| crystal | space group | observed | functional | formation energy from the elements [eV atom⁻¹] |
|---|---|---|---|---|
| FeI2 | P-3m1 | formation enthalpy -113 kJ/mol (298 K) | vdW-DF-cx | -0.07 |